DFT results

Crystal, System, Theory, Remark, Result
amorphous-phase In2O3, "one He atom, at one cell's bottleneck, in a ring of 5 In and 5 O atoms, centred 1.41 Å from the nearest atom of the undisturbed glass, closest contact He to O 2.04 Å", r2SCAN+rVV10, not checked against measurements; a learned potential made the glass; bonds of the glass change, "percolation barrier for permeation through the glass, measured from the free gas 1.77 eV; diffusion barrier (highest point on the lowest-barrier path through the glass, relative to the lowest-energy site) 1.33 eV; ΔZPE (permeation barrier) 0.07 eV"
amorphous-phase Hf2Si2O5N2, "one Ar atom, at one cell's bottleneck, in a ring of 4 Hf, 1 Si and 5 O atoms, centred 1.85 Å from the nearest atom of the undisturbed glass, closest contact Ar to Hf 2.42 Å", PBE0-D3(BJ) on r2SCAN+rVV10 geometries, not checked against measurements; a learned potential made the glass; bonds of the glass change, "percolation barrier for permeation through the glass, measured from the free gas 4.36 eV; diffusion barrier (highest point on the lowest-barrier path through the glass, relative to the lowest-energy site) 3.41 eV"
amorphous-phase Y2O3, "one triplet O2 molecule, at one cell's bottleneck, in a ring of 4 Y and 4 O atoms, centred 1.74 Å from the nearest atom of the undisturbed glass, closest contact O to O 2.08 Å", rev-vdW-DF2 on r2SCAN+rVV10 geometries, "not checked against measurements; a learned potential made the glass; the search can miss sites where the gas takes an electron or reacts; for the intact gas, which may also react with the glass; the gas is partly an ion, which semilocal DFT favours; some of the gas's spin passes to the glass; the barrier is only a lower bound for its path", "percolation barrier for permeation through the glass, measured from the free gas 1.38 eV; diffusion barrier (highest point on the lowest-barrier path through the glass, relative to the lowest-energy site) 1.48 eV"
amorphous Na2Si2O5, "one triplet O2 molecule, at one cell's bottleneck, in a ring of 2 Na, 5 Si and 7 O atoms, centred 2.02 Å from the nearest atom of the undisturbed glass, closest contact O to O 2.37 Å", rev-vdW-DF2 on r2SCAN+rVV10 geometries, not checked against measurements; a learned potential made the glass; bonds of the glass change; the search can miss sites where the gas takes an electron or reacts; a lower path may be missing, "percolation barrier for permeation through the glass, measured from the free gas 1.75 eV; diffusion barrier (highest point on the lowest-barrier path through the glass, relative to the lowest-energy site) 1.88 eV"
amorphous GeO2, "one He atom, at one cell's bottleneck, in a ring of 8 Ge and 8 O atoms, centred 1.98 Å from the nearest atom of the undisturbed glass, closest contact He to O 2.28 Å", PBE0-D3(BJ) on r2SCAN+rVV10 geometries, not checked against measurements; a learned potential made the glass, "percolation barrier for permeation through the glass, measured from the free gas 0.39 eV; diffusion barrier (highest point on the lowest-barrier path through the glass, relative to the lowest-energy site) 0.45 eV"
organosilicate glass (SiCOH) with CH2 as a quarter of its bridges (modelled as Si32C16O48H32), "one H2 molecule, at one cell's bottleneck, in a ring of 8 Si, 2 C and 6 O atoms, centred 2.17 Å from the nearest atom of the undisturbed glass, closest contact H to H 2.06 Å", r2SCAN on r2SCAN+rVV10 geometries, not checked against measurements; the glass is a bond-switching model, "percolation barrier for permeation through the glass, measured from the free gas 0.40 eV; diffusion barrier (highest point on the lowest-barrier path through the glass, relative to the lowest-energy site) 0.46 eV"
amorphous-phase GeSe, "one He atom, at one cell's bottleneck, centred 2.15 Å from the nearest atom of the undisturbed glass, closest contact He to Se 2.60 Å", r2SCAN on r2SCAN+rVV10 geometries, not checked against measurements; a learned potential made the glass, "percolation barrier for permeation through the glass, measured from the free gas 0.61 eV; diffusion barrier (highest point on the lowest-barrier path through the glass, relative to the lowest-energy site) 0.59 eV"
amorphous MgAl2O4, "one N2 molecule, at one cell's bottleneck, in a ring of 3 Al, 2 Mg and 5 O atoms, centred 1.63 Å from the nearest atom of the undisturbed glass, closest contact N to O 2.28 Å", rev-vdW-DF2 on r2SCAN+rVV10 geometries, not checked against measurements; a learned potential made the glass; bonds of the glass change; a lower path may be missing, "percolation barrier for permeation through the glass, measured from the free gas 4.99 eV"
amorphous Zr2Al2O7, one triplet O2 molecule, r2SCAN+rVV10, "not checked against measurements; a learned potential made the glass; the search can miss sites where the gas takes an electron or reacts; for the intact gas, which may also react with the glass; may be too low, as a cell with no path isn't counted; in some cells the gas is partly an ion, which semilocal DFT favours, or some of the gas's spin passes to the glass, or a lower path may be missing", "energy barrier for permeation from the gas phase to the highest saddle point on the most favourable path through the glass, median across 3 simulation cells 4.35 eV; ZPE-corrected permeation barrier (highest point on the lowest-barrier path through the glass, relative to the free gas, median of 3 cells) 4.40 eV; energy barrier for diffusion along the easiest path through the glass (highest point minus lowest-energy site, median of 3 supercells) 3.45 eV; ZPE-corrected E_a for diffusion (energy maximum on the lowest-barrier route through the amorphous solid, relative to the deepest site, median of 3 cells) 3.46 eV"
amorphous-phase La2Si2O7, "one triplet O2 molecule, at one cell's bottleneck, centred 1.75 Å from the nearest atom of the undisturbed glass, closest contact O to O 2.45 Å", rev-vdW-DF2 on r2SCAN+rVV10 geometries, not checked against measurements; a learned potential made the glass; bonds of the glass change; the search can miss sites where the gas takes an electron or reacts; the barrier is only a lower bound for its path; a lower path may be missing, "percolation barrier for permeation through the glass, measured from the free gas 1.63 eV; diffusion barrier (highest point on the lowest-barrier path through the glass, relative to the lowest-energy site) 1.80 eV"
non-crystalline SiC hydrogenated to 42 at.% H (cell formula Si40C44H60), "one NO molecule, at one cell's bottleneck, centred 1.84 Å from the nearest atom of the undisturbed glass, closest contact N to H 1.84 Å", r2SCAN on r2SCAN+rVV10 geometries, "not checked against measurements; the glass is a bond-switching model; the search can miss sites where the gas takes an electron or reacts; for the intact gas, which may also react with the glass", "percolation barrier for permeation through the glass, measured from the free gas 1.59 eV; diffusion barrier (highest point on the lowest-barrier path through the glass, relative to the lowest-energy site) 1.72 eV"
amorphous-phase TiSi2O6, "one NO molecule, at one cell's bottleneck, in a ring of 7 Si and 7 O atoms, centred 1.76 Å from the nearest atom of the undisturbed glass, closest contact N to O 2.48 Å", r2SCAN+rVV10, not checked against measurements; a learned potential made the glass; the search can miss sites where the gas takes an electron or reacts, "percolation barrier for permeation through the glass, measured from the free gas 0.59 eV; diffusion barrier (highest point on the lowest-barrier path through the glass, relative to the lowest-energy site) 1.15 eV; ΔZPE (permeation barrier) 0.05 eV"
BSG dielectric containing four boron atoms per 15 silicon atoms (represented by Si30B8O72), "one NH3 molecule, at one cell's bottleneck, in a ring of 7 Si and 7 O atoms, centred 1.27 Å from the nearest atom of the undisturbed glass, closest contact H to O 1.86 Å", r2SCAN+rVV10, not checked against measurements; the glass is a bond-switching model; a lower path may be missing, "percolation barrier for permeation through the glass, measured from the free gas 0.63 eV; diffusion barrier (highest point on the lowest-barrier path through the glass, relative to the lowest-energy site) 1.71 eV; ΔZPE (permeation barrier) 0.17 eV"
amorphous GeS2, "one HF molecule, at one cell's bottleneck, in a ring of 8 Ge and 8 S atoms, centred 2.41 Å from the nearest atom of the undisturbed glass, closest contact H to S 1.97 Å", r2SCAN+rVV10, not checked against measurements; a learned potential made the glass, "percolation barrier for permeation through the glass, measured from the free gas -0.03 eV; diffusion barrier (highest point on the lowest-barrier path through the glass, relative to the lowest-energy site) 0.46 eV; ΔZPE (permeation barrier) 0.05 eV"
amorphous-phase LaAlO3, one Ar atom, r2SCAN+rVV10, "not checked against measurements; a learned potential made the glass; in some cells one of the path's saddles is unconfirmed, so the barrier may be too low", "energy barrier for permeation from the gas phase to the highest saddle point on the most favourable path through the glass, median across 5 simulation cells 3.28 eV; ZPE-corrected permeation barrier (highest point on the lowest-barrier path through the glass, relative to the free gas, median of 5 cells) 3.32 eV"
amorphous-phase Al3O3N, "one Kr atom, at one cell's bottleneck, centred 2 Å from the nearest atom of the undisturbed glass, closest contact Kr to Al 2.44 Å", PBE0-D3(BJ) on r2SCAN+rVV10 geometries, "not checked against measurements; a learned potential made the glass; bonds of the glass change; what the saddle joins is unconfirmed; the top is approximate, as no saddle converged", "percolation barrier for permeation through the glass, measured from the free gas 5.69 eV; diffusion barrier (highest point on the lowest-barrier path through the glass, relative to the lowest-energy site) 3.67 eV"
amorphous-phase ZrSiO4, "one N2 molecule, at one cell's bottleneck, in a ring of 5 Zr, 4 Si and 9 O atoms, centred 1.87 Å from the nearest atom of the undisturbed glass, closest contact N to O 2.45 Å", r2SCAN on r2SCAN+rVV10 geometries, not checked against measurements; a learned potential made the glass; bonds of the glass change, "percolation barrier for permeation through the glass, measured from the free gas 1.64 eV; diffusion barrier (highest point on the lowest-barrier path through the glass, relative to the lowest-energy site) 1.12 eV"
amorphous-phase MgSiO3, "one Ne atom, at one cell's bottleneck, in a ring of 1 Mg, 4 Si and 5 O atoms, centred 1.77 Å from the nearest atom of the undisturbed glass, closest contact Ne to O 2.28 Å", r2SCAN on r2SCAN+rVV10 geometries, not checked against measurements; a learned potential made the glass, "percolation barrier for permeation through the glass, measured from the free gas 1.87 eV; diffusion barrier (highest point on the lowest-barrier path through the glass, relative to the lowest-energy site) 1.78 eV"
amorphous-phase Al2O3, one triplet O2 molecule, r2SCAN on r2SCAN+rVV10 geometries, "not checked against measurements; a learned potential made the glass; the search can miss sites where the gas takes an electron or reacts; for the intact gas, which may also react with the glass; in some cells the gas reacts beyond the saddle, or the gas is partly an ion, which semilocal DFT favours, or some of the gas's spin passes to the glass, or a lower path may be missing, or what the saddle joins is unconfirmed, or the barrier is only a lower bound for its path, or the top is approximate, as no saddle converged, or the gas only turns or shifts at the saddle", "energy barrier for permeation from the gas phase to the highest saddle point on the most favourable path through the glass, median across 5 simulation cells 4.75 eV; energy barrier for diffusion along the easiest path through the glass (highest point minus lowest-energy site, median of 5 supercells) 3.94 eV"
amorphous-phase GeSe2, "one triplet O2 molecule, at one cell's bottleneck, centred 2.06 Å from the nearest atom of the undisturbed glass, closest contact O to Se 2.94 Å", PBE0-D3(BJ) on r2SCAN+rVV10 geometries, not checked against measurements; a learned potential made the glass; the search can miss sites where the gas takes an electron or reacts, "percolation barrier for permeation through the glass, measured from the free gas 0.56 eV; diffusion barrier (highest point on the lowest-barrier path through the glass, relative to the lowest-energy site) 0.70 eV"
amorphous SiBCN with 8 at.% H (Si28B24N54C8H10 model), "one NO molecule, at one cell's bottleneck, centred 1.73 Å from the nearest atom of the undisturbed glass, closest contact O to H 2.03 Å", rev-vdW-DF2 on r2SCAN+rVV10 geometries, "not checked against measurements; the glass is a bond-switching model; the search can miss sites where the gas takes an electron or reacts; for the intact gas, which may also react with the glass; what the saddle joins is unconfirmed; the barrier is only a lower bound for its path; the top is approximate, as no saddle converged", "percolation barrier for permeation through the glass, measured from the free gas 0.16 eV; diffusion barrier (highest point on the lowest-barrier path through the glass, relative to the lowest-energy site) 0.62 eV"
amorphous-phase As2Se3, "one NH3 molecule, at one cell's bottleneck, centred 2.27 Å from the nearest atom of the undisturbed glass, closest contact H to Se 2.64 Å", PBE0-D3(BJ) on r2SCAN+rVV10 geometries, not checked against measurements; a learned potential made the glass; a lower path may be missing, "percolation barrier for permeation through the glass, measured from the free gas 0.32 eV; diffusion barrier (highest point on the lowest-barrier path through the glass, relative to the lowest-energy site) 1.11 eV"
amorphous-phase Y2Si2O7, "one Kr atom, at one cell's bottleneck, in a ring of 4 Y, 3 Si and 7 O atoms, centred 0.24 Å from the nearest atom of the undisturbed glass, closest contact Kr to O 2.57 Å", PBE0-D3(BJ) on r2SCAN+rVV10 geometries, not checked against measurements; a learned potential made the glass; bonds of the glass change; a lower path may be missing, "percolation barrier for permeation through the glass, measured from the free gas 4.48 eV; diffusion barrier (highest point on the lowest-barrier path through the glass, relative to the lowest-energy site) 3.88 eV"
amorphous-phase Al2SiO5, "one Ne atom, at one cell's bottleneck, in a ring of 4 Al, 2 Si and 6 O atoms, centred 1.43 Å from the nearest atom of the undisturbed glass, closest contact Ne to O 2.23 Å", r2SCAN on r2SCAN+rVV10 geometries, not checked against measurements; a learned potential made the glass, "percolation barrier for permeation through the glass, measured from the free gas 1.99 eV"